Crystal & Space group & Case & Theory & Mean atomic volume [Å3/atom] \\
\hline
HfPtS4 & P-3m1 & -2% biaxial strain in the (0001) plane & DFT (LDA) & 18.7 \\
LaCuGe & P-6m2 & - & DFT (LDA) & 20.7 \\